Compound, Space group, Case, Method, Remark, net p-electron spin within the atom's projector augmented-wave sphere [electrons]
α-quartz silicon(IV) oxide, -, "F_O-H_i, charge -1, spin 1/2, about C1 symmetry, nucleus: O with 2 Si at 1.59 to 1.71 Å, 3.02 Å from the atom with the most spin", HSE06, this charge is never the stable one, 0.012
α-aluminum(III) oxide, -, "C_i, charge +3, spin 1/2, about C1 symmetry, nucleus: O with 1 C at 1.36 Å and 3 Al at 1.91 to 2.17 Å, 1.36 Å from the atom with the most spin", HSE06, "a lower, rearranged state exists", 0.054
beta-trisilicon tetranitride, -, "V_N-H_i, charge +1, spin 1/2, on the N site with 3 Si at a mean 1.73 Å, about Cs symmetry, nucleus: N with 3 Si at 1.70 to 1.73 Å, 4.67 Å from the atom with the most spin", HSE06, this charge is never the stable one, 0.022
InGaZnO4, P2/m, "Zn on Ga's site next to interstitial H, Ga and Zn ordered in rows, charge +1, spin 1/2, about C1 symmetry, nucleus: O with 1 Ga at 1.94 Å and 2 Zn at 2.05 to 2.06 Å, with the most spin", HSE06, -, 0.614
monoclinic hafnium(IV) oxide, P2_1/c, "Ti_Hf-V_O, charge +1, spin 1/2, on the O site with 3 Hf at a mean 2.08 Å, about C1 symmetry, nucleus: O with 2 Hf at 2.00 to 2.10 Å and 1 Ti at 2.11 Å, 2.11 Å from the atom with the most spin", HSE06, -, -0.004
sinoite (disilicon dinitride oxide), -, "Al_Si-V_O, charge 0, spin 1/2, about C1 symmetry, nucleus: N with 3 Si at 1.71 to 1.74 Å, 1.71 Å from the atom with the most spin, the highest in isotropic coupling's size of 3 such", HSE06, this charge is never the stable one, 0.042
monoclinic gallium sesquioxide, -, "N_i, charge 0, spin 1/2, about C1 symmetry, nucleus: N with 1 O at 1.32 Å and 2 Ga at 1.89 to 1.94 Å, part of the defect and with the most spin", HSE06, -, 0.451
wurtzite ZnO, P63mc, "interstitial O, charge +1, spin 1/2, about C1 symmetry, nucleus: O with 1 O at 1.32 Å and 2 Zn at 2.07 Å, part of the defect and with the most spin, mean of 2 alike", HSE06, -, 0.370
rutile TiO2, P42/mnm, "Al on Ti's site next to a vacancy of O, charge +2, spin 1/2, about C1 symmetry, nucleus: O with 3 Ti at 1.89 to 2.01 Å, 2.8 Å from the atom with the most spin, mean of 2 alike", HSE06, -, 0.016
m-zirconium(IV) oxide, -, "N_O-H_i, charge +1, spin 1/2, on the O site with 3 Zr at a mean 2.09 Å, about C1 symmetry, nucleus: O with 3 Zr at 2.06 to 2.16 Å, 2.64 Å from the atom with the most spin", HSE06, this charge is never the stable one, 0.071
bixbyite diindium trioxide, -, "V_In, charge -2, spin 1/2, on the In site with 6 O at a mean 2.19 Å, about C1 symmetry, nucleus: O with 4 In at 2.17 to 2.26 Å, 2.73 Å from the atom with the most spin", HSE06, this charge is never the stable one, 0.044
wurtzite gallium mononitride, -, "P_N-V_N, charge 0, spin 1/2, about Cs symmetry, nucleus: N with 4 Ga at 1.93 to 1.97 Å, 4.69 Å from the atom with the most spin", HSE06, -, 0.049